Simulation summary

Formula, Symmetry, Method, Remark, Structural energy difference relative to the R3m form [meV/atom]
SiC (silicon carbide), P6_3/mmc, DFT-r2SCAN, doubtful: it includes the strain energy of another functional's geometry, 862.0